Calculated properties

Q: What does r2SCAN give for tetragonal LaAgSb$_2$ (P4/nmm, tetragonal)?
A: The adsorption energy of O less that of OOH by r2SCAN is -2.93 eV.

Task: estimate the r2SCAN result for orthorhombic Ag$_7$Al$_3$ (Pmmn, orthorhombic) (slab: large) (remark: −2.90 eV on another face).
Answer: adsorption energy of O less that of OOH by r2SCAN -3.63 eV